First-principles data

[r2SCAN] low quartz (SiO₂) (remark: doubtful: it includes the strain energy of another functional's geometry): energy relative to the C2221 structure = -5.83 meV/atom